Cs3CuF6 in C2/m; r2SCAN; net spin moment 0.00 μB per atom
fluorite HfO2; r2SCAN; C11 599 GPa; C12 107 GPa; C44 74.3 GPa
LaCoS3 in Pnma; r2SCAN; hole effective mass along the b axis 0.35 m₀; a-axis hole effective mass 0.60 m₀; hole effective mass along the c axis 1.6 m₀
VNiAs2 in Pnma; r2SCAN; electric field gradient Vzz at V -1.45 ×10²¹ V/m²; vanadium electric field gradient (EFG) asymmetry parameter 0.10; V quadrupolar coupling constant CQ (absolute value) 1.83 MHz; frequency of the uppermost V NQR line 0.391 MHz; electric field gradient Vzz at Ni -2.53 ×10²¹ V/m²; nickel electric field gradient (EFG) asymmetry parameter 0.40
K3NiPd3O8 in C2/m; HSE06; size of the largest magnetic moment inside any nickel atomic sphere 1.70 μ_B; size of the largest magnetic moment inside any palladium atomic sphere 0.58 μ_B; size of the largest magnetic moment inside any oxygen atomic sphere 0.15 μ_B
Y5Te5Se2 in C2/m; r2SCAN+rVV10; real part of the dielectric function at 633 nm 8.4; imaginary part of the dielectric function at 633 nm 1.2
InZrF5 in C2/c; r2SCAN; density-of-states mass of conduction electrons 14 m₀; Nc at 300 K 1.3e+21 cm⁻³; energy offset of the second conduction band from the first 0.00 eV; effective mass of holes 1.8 m₀; m*_DOS,h 2.4 m₀; effective density of states in the valence band at 300 K 9.5e+19 cm⁻³
YTc2O8 in P-3m1; HSE06; size of the largest magnetic moment inside any technetium atomic sphere 0.21 μ_B
Li3PuO4 in I4/mmm; r2SCAN; energy above the ground-state hull 0.0 meV/atom; E_coh per atom 5.00 eV atom⁻¹; D_calc 6.63 g/cm3; heat of formation with spin-orbit effects included -2.625 eV atom⁻¹; vs expt.: Li3PuO4 (tetragonal): density 6.45 g/cm³
Rb2UPuSe6 in Fm-3m; r2SCAN+rVV10; CIELAB lightness L* 54; CIELAB a* -2; CIE b* -5; C* 6
Y2Sc3Rh2 in C2/m; r2SCAN; C11 96.3 GPa; C12 55.0 GPa; C13 49.8 GPa; C22 98.9 GPa; C23 61.7 GPa; C33 92.2 GPa
RbSr2Nb3O10 in P4/mmm; r2SCAN; mean atoms-in-molecules (AIM) charge on Rb 0.90 e; mean atoms-in-molecules (AIM) charge on Sr 1.64 e; mean atoms-in-molecules (AIM) charge on Nb 2.84 e; mean atoms-in-molecules (AIM) charge on O -1.27 e